Q: What does DFT-r2SCAN give for KPrPdO$_3$ (C2/m, monoclinic)?
A: The effective mass of electrons along the crystallographic b axis is 0.18 m₀, the electron m* at 3° relative to the a axis is 8.4 m₀ and the m$_e$* at 3° from the ab-plane normal is 38 m₀.

Q: What does r2SCAN+rVV10 give for K$_2$PuZrTe$_4$ (P2/m, monoclinic)?
A: The avg. Bader charge (K) is 0.78 e, the avg. Bader charge (Pu) is 1.51 e, the avg. Bader charge (Zr) is 1.73 e and the avg. Bader charge (Te) is -1.20 e.

Task: estimate the DFT-r2SCAN result for Mg2Ir2Ge3 (C2/m).
Answer: cell volume per atom 16.8 Å^3/atom

Task: estimate the DFT-r2SCAN result for TiCoRuAl (F$\bar{4}$3m, cubic).
Answer: m$_e$* 0.45 m₀

Task: estimate the DFT-r2SCAN result for Ta14W (P42/mnm).
Answer: Fermi-level DOS projected onto Ta 5d orbitals (per eV per Ta atom) 0.56 and Fermi-level DOS projected onto W 5d orbitals (per eV per W atom) 0.30

Q: What does r2SCAN+rVV10 give for the cesium scandium uranium selenide Cs3Sc2USe6 (C2/m)?
A: The highest spin moment in any atom-centred sphere is 2.62 μ_B.

Task: estimate the DFT-r2SCAN result for CuP$_4$ (P2$_1$/c, monoclinic).
Answer: avg. Bader vol. (Cu) 12.3 Å^3 and avg. Bader vol. (P) 17.9 Å^3

Q: What does DFT-r2SCAN give for Ti$_5$Fe$_4$Ni (P4/mmm, tetragonal)?
A: The avg. Bader charge (Ti) is 1.27 e, the avg. Bader charge (Fe) is -1.27 e and the avg. Bader charge (Ni) is -1.26 e.

Task: estimate the r2SCAN+rVV10 result for Bi$_5$Al$_3$Br$_{12}$ (R$\bar{3}$c, rhombohedral).
Answer: VB1–VB2 splitting 0.00 eV

Task: estimate the DFT-r2SCAN result for Na2Sc2PaS6 (C2/m).
Answer: m(Pa) 0.87 μ_B

Task: estimate the DFT-HSE06 result for sodium yttrium tetrafluoride (NaYF$_4$) (P4/mmm, tetragonal).
Answer: calculated direct gap E$_g$^dir 9.46 eV and calculated band gap including spin-orbit coupling 9.21 eV

Task: estimate the DFT-r2SCAN result for BaLaAl$_2$Ge (Cmcm, orthorhombic).
Answer: heat of formation -0.61 eV per atom